First-principles data

## Ti2Pd3 (C2/m), In_Ti, 1 in 12
r²SCAN+D3(BJ)-ATM results
remark: doubtful: it includes the strain energy of another functional's geometry
substitution energy: -0.06 eV

## Fe2Si (P-3m1), Nb_Fe (next to 2 Fe and 6 Si), 1 in 24
PBEsol results
substitution energy: 1.50 eV

## Ta3W2 (I4/mmm), Re_W, 1 in 10
r2SCAN results
substitution energy: -1.00 eV

## Ti2CO (I4_1/amd), P_C, 1 in 8
LDA results
remark: doubtful: it includes the strain energy of another functional's geometry
substitution energy: 1.92 eV

## Rh3Zn (I4/mmm), In_Zn, 1 in 8
HSE06 results
remark: doubtful: it includes the strain energy of another functional's geometry
substitution energy: -0.09 eV

## NaBC (P-6m2), Ga_B, 1 in 12
HSE06 results
remark: doubtful: it includes the strain energy of another functional's geometry
substitution energy: 2.79 eV

## CuHg2BSe4 (I-4), Al_B, 1 in 5
HSE06 results
substitution energy: -2.25 eV

## LaNiBi (P6_3/mmc), Sb_Bi, 1 in 12
PBEsol results
substitution energy: -0.75 eV